a-InGaZnO4 (cooling rate 3 K/ps), Ga atom (neighbours O at 1.87, 1.89, 1.93 and 2.01 Å; H at 1.71 Å; nearest metal Zn at 2.75 Å; 1.71 Å from the defect) at an O vacancy holding one H (charge +1; as H on metal; the missing O was bonded to 1 In, 1 Ga and 2 Zn; nearest metals Zn at 1.7 Å, Zn at 1.8 Å, Ga at 2.1 Å, In at 3.0 Å and Zn at 3.2 Å)
functional: r²SCAN
remark: not checked against measurements; a learned potential made the glass; includes a lasting rearrangement of the glass; without the cell's charged background, about 0.2 eV higher per unit of positive charge; with the core hole its sign may differ
initial-state gallium 1s core-electron binding energy minus its mean value in the film without defects: 0.45 eV
initial-state Ga 1s core-level binding energy shift relative to the same atom in the defect-free structure: 0.22 eV

Ga2O3 (amorphous), Ga atom (bonded to 4 O; 3.76 Å from the defect) at an O vacancy holding one H (charge +1; as H on metal; the missing O was bonded to 4 Ga; nearest metals Ga at 1.8 Å, Ga at 2.1 Å, Ga at 2.2 Å, Ga at 2.3 Å and Ga at 3.4 Å)
functional: r²SCAN
remark: not checked against measurements; a learned potential made the glass; without the cell's charged background, about 0.2 eV higher per unit of positive charge; with the core hole its sign may differ
initial-state gallium 1s core-electron binding energy minus its mean value in the film without defects: -0.23 eV
initial-state Ga 1s core-level binding energy shift relative to the same atom in the defect-free structure: 0.04 eV